Computed values

* RuBi6O12 (P-1): r2SCAN highest magnetic moment on any atom 1.06 Bohr magnetons, magnetic polarization J 0.00 T, magnitude of the spin polarization at the Fermi level 0.00 %, magnetic energy difference ΔE = E_other − E_FM (lowest-energy other order) -5 meV per magnetic atom
* GaZnAsS (Pca21): HSE06+D3 V/N 21 Å³/atom
* Sc32CrSb31 (Im-3m): r2SCAN ρ_calc 5.78 g/cc, decomposition energy ΔE_d (compound minus competing phases) 424 meV/atom, E_coh per atom 3.97 eV atom⁻¹, electronic DOS g(E_F) 1.02 per eV per atom
* Ru3Tc (P63/mmc): r2SCAN V/N 14 Å³/atom